| Crystal | Symmetry | Case | Theory | Remark | Mean in-plane stress, positive in tension [GPa] |
|---|---|---|---|---|---|
| cuprite (Cu2O) | - | (001)-plane biaxial strain: +4.5%, cell clamped out of plane | PBE | - | 8.345 |
| rhombohedral CdSnO3 | R32 | -3% (11-20) biaxial strain | PBE | - | -6.222 |
| monoclinic Fe2CoPd2Ni3 | C2/m | +0.8% (010) biaxial strain | PBEsol | doubtful | 3.457 |
| B2 CuZr | - | -1.5% (111) biaxial strain | LDA | doubtful | -3.053 |
| ScGa2AlO6 | R3 | +3% biaxial strain in the (0001) plane, other dimensions held | PBE | - | 13.12 |
| rhombohedral ordered Ge1.5Si1.5N4 | R3 | +2% (10-10) biaxial strain | PBEsol | - | 8.670 |
| zinc blende CdO | - | +0.75% (001) biaxial strain | LAK | - | 0.352 |
| orthorhombic KBiHf2O6 | Amm2 | (001)-plane biaxial strain: +4.5%, cell clamped out of plane | PBE | - | 13.09 |
| SiO2 | P6222 | -1.5% biaxial strain in the (10-10) plane | PBE | - | -3.156 |
| triclinic ordered In1.25Ga0.75O3 | P1 | (001)-plane biaxial strain: +2%, cell clamped out of plane | PBE | - | 6.527 |
| tetragonal BaPb2Sn3O9 | P4/mmm | +3% (001) biaxial strain | PBE | - | 7.298 |
| Ge15Si | P3m1 | +1.2% biaxial strain in the (0001) plane | PBE | - | 1.631 |
| B20 CoSi | P213 | -4.5% biaxial strain in the (001) plane, other dimensions held | WC | doubtful | -32.88 |
| Sn2Ge5Si | P3m1 | -1.6% biaxial strain in the (0001) plane | PBEsol | - | -2.493 |
| trigonal Ge2SbGaTe5 | P3m1 | -0.8% (0001) biaxial strain | rev-vdW-DF2 | - | -0.559 |
| β-Ge3N4 | P63/m | +1% (0001) biaxial strain | PBE | - | 3.855 |